Simulation summary

| Crystal | Symmetry | System | Method | Calculated band gap [eV] |
|---|---|---|---|---|
| NbOBr₂ | C2, #5 | start: r²SCAN | GW (G0W0@r2SCAN) | 2.10 |
| Rb₃NbTe₄ | Pnma, #62 | - | r2SCAN+rVV10 | 1.47 |
| Zr₅CuSb₃ | P6₃/mcm, #193 | - | r²SCAN | 0.00 |
| CsBrO₃ | R3m, #160 | - | r²SCAN | 4.59 |
| LiBi(CO₃)₂ | R3̄, #148 | - | DD-r2SCANH with spin-orbit coupling | 5.54 |
| Rb₂MgSnO₄ | P2/m, #10 | - | r²SCAN | 3.07 |
| CsAlSiO₄ | F4̄3m, #216 | - | r²SCAN | 5.48 |
| Rb₂ZnTe₃ | C2/m, #12 | - | HSE06 | 1.81 |
| Li₂CuGe₂ | I4₁/amd, #141 | - | r²SCAN | 0.00 |
| Bi₄AlB₁₁S₂₄ | P1, #1 | - | r2SCAN+rVV10 | 2.35 |
| Mg2Ti4C3O3 | P-3m1 | - | r²SCAN | 0.00 |
| KNaB₂C₂N₂H₆ | P3̄m1, #164 | - | HSE06 | 7.00 |
| WOBr₂Cl₂ | C2/m, #12 | - | HSE06 | 1.90 |
| Y₂GeBr₂ | R3̄m, #166 | - | HSE06 | 0.58 |
| Cs₂RbTlF₆ | Fm3̄m, #225 | - | HSE06 | 5.75 |
| Tl₂FeGaSe₄ | P4̄m2, #115 | - | r2SCAN+rVV10 | 0.38 |